DFT results

formula & symmetry & functional & remark & formation energy from the elements [eV/atom] \\
\hline
lanthanum monoxide (LaO) & No. 70 & r2SCAN meta-GGA & - & -3.0 \\
Pd5In & R32 & SCAN+rVV10 & - & -0.3 \\
PbCd3Se4 & No. 8 & r2SCAN meta-GGA & - & -0.7 \\
YSc2 & R-3m & MACE-MPA-0 (machine-learned potential) & - & 0.0 \\
HfTiHg & No. 129 & DFT (PBEsol) & - & -0.1 \\
YTi2N3 & I4/mmm & RPA@r²SCAN & - & -1.6 \\
AuAlS2 & No. 122 & r2SCAN meta-GGA & - & -0.7 \\
ScPd6Sb & No. 123 & HSE06 hybrid DFT & doubtful: it includes the strain energy of another functional's geometry & -0.8 \\
ScTaP2 & No. 166 & RPA@r²SCAN & - & -1.1 \\
NiAsTe & No. 156 & BEEF-vdW & - & -0.1 \\
half-Heusler HfPtGe & No. 216 & DFT-LDA & - & -1.0 \\
VCu2 & No. 63 & r2SCAN meta-GGA & - & 0.2 \\
LaPtAlSi2 & No. 107 & PET-OMat-S (machine-learned potential) & - & -0.8 \\
Sr2CaSnSe4 & No. 10 & DFT (PBEsol) & - & -1.6 \\
BaTaN3 & No. 63 & r2SCAN meta-GGA & - & -0.9 \\
Ta3Co2Cu & P-3m1 & PET-OMat-S (machine-learned potential) & - & 0.0 \\
W2V3MoCr2 & No. 107 & DFT (PBEsol) & - & -0.1 \\
CaIn2SiGe & C2/m & DFT (PBEsol) & - & -0.2 \\
CsNa2As & No. 166 & MS-PBEl & - & -0.4 \\
Hf4CN3 & Amm2 & DFT (PBEsol) & - & -1.2 \\
SrPtAl & P-62m & BLYP & doubtful: it includes the strain energy of another functional's geometry & -1.0 \\
V2Ni & P-3m1 & RPA@r²SCAN & - & 0.0 \\
W3HfSe4Te4 & No. 25 & rVV10 & - & -0.3 \\
VRuCuAu & No. 47 & r2SCAN meta-GGA & doubtful & 0.0 \\
TiAgAl5 & No. 123 & mBEEF & - & -0.2 \\
KNaZnS2 & No. 15 & r2SCAN meta-GGA & - & -1.2 \\
In3Al2P2As3 & R3m & r²SCAN+D3(BJ)-ATM+SOC & - & -0.5 \\
Ti3NbIr2 & Cmmm & DFT (PBEsol) & - & -0.7 \\
FePt2Ni & No. 123 & RPA@PBEsol & doubtful: it includes the strain energy of another functional's geometry & -0.3 \\
Ge3Si6C & No. 160 & PET-OMAD-S (machine-learned potential) & - & 0.2 \\
In2GaAl2P5 & I-4m2 & BLYP & - & -0.5 \\
Ca2ZnCdSi2 & No. 12 & HSE06 hybrid DFT & - & -0.4 \\